Calculated properties

orthorhombic Ca2MgTeSe2 in Immm / DFT-r2SCAN / magnetic moment 0.00 μB/atom
orthorhombic WRe3Fe4P4 in Pmc21 / DFT-r2SCAN / volume 11.7 Å³/atom
orthorhombic KTiON in Pca21 / DFT-r2SCAN / magnetic moment 0.00 μB/atom
monoclinic In2WO4 in C2, (111) face / r²SCAN+rVV10 / surface energy 0.24 J/m2
orthorhombic Ti2BO in Pmmm / DFT-r2SCAN / density 5.07 g/cm³ / energy above competing phases 46 meV/atom / cohesive energy 6.42 eV/atom / states at Fermi level 0.40 per eV per atom
rhombohedral LiTaO2 in R-3m / DFT-r2SCAN / mean surface energy of the equilibrium shape 1.70 J/m² / share of the equilibrium shape on its main form of face 39 % / flatness of the equilibrium shape 1.6 / elongation of the equilibrium shape 1 / sphericity of the equilibrium shape 0.89 / formation energy of a 5 nm particle -2.426 eV per atom
rhombohedral KInO2 in R-3m / DD-r²SCANH with spin-orbit coupling / theoretical band gap 5.04 eV
rhombohedral MgGaS2Cl in R3m / r²SCAN+rVV10 / barrier to sliding 1.33 meV/Å²
hexagonal LiSr2BiTe in P63/mmc / DFT-HSE06 / theoretical band gap 1.50 eV
monoclinic ordered LiCuHg0.5Zn0.5Sn0.5Si0.5S4 in P2, (101) face / DFT-r2SCAN / surface energy 0.56 J/m2
tetragonal BaMgPd in P4/nmm / DFT-PBEsol / density 5.51 g/cm³ / states at Fermi level 0.35 per eV per atom
triclinic In(TeO4)(OH) in P-1 / DFT-r2SCAN / bulk modulus 38 GPa
tetragonal Ni3Pd in P4/nmm, (001) face / RPBE (remark: on (001), next to Pd) / barrier to splitting gaseous H2 in RPBE 0.30 eV / transition-state energy for splitting H2 in RPBE 0.30 eV / energy of H2's fragments side by side in RPBE -0.29 eV
tetragonal CaRu2Ge2 in I4/mmm / DFT-r2SCAN / magnetic moment 0.00 μB/atom
rhombohedral NaBiS2 in R-3m / DFT-r2SCAN / density 5.13 g/cm³ / energy above competing phases -98 meV/atom
cinnabar-type HgSe / r²SCAN+rVV10 / formation energy -0.25 eV/atom [measured: HgSe (F-43m): formation enthalpy = -10.4 kcal/mol (298 K)]
monoclinic TiO2 in P21/c / DFT-r2SCAN / binding energy of a hydrogen-like acceptor 4.1 meV / orbital radius of a hydrogen-like acceptor 10.9 Å / static permittivity that screens a point charge 169.5
trigonal BaCa7Mn15BeP16 in P3m1 / DFT-HSE06 / magnetic moment 0.12 μB/atom
rhombohedral Ge3Ir2Te3 in R-3 / DFT-r2SCAN / magnetic moment 0.00 μB/atom
monoclinic Ag2CoGeO4 in Pc / r²SCAN+U / volume 13.8 Å³/atom
Ca2GaO2(BO3) in Ima2 / DFT-HSE06 / theoretical band gap 4.88 eV
monoclinic BaSc2Zr2C3 in P21/m / DFT-PBEsol / formation energy -0.61 eV/atom
monoclinic Cd15Zn16HfSiTe31 in Cm, (010) face / DFT-r2SCAN / surface energy 0.28 J/m2
orthorhombic ordered Cd0.5Zn0.5S in Pna21 / DFT-r2SCAN / density 4.51 g/cm³ / energy above competing phases 6 meV/atom / cohesive energy 3.00 eV/atom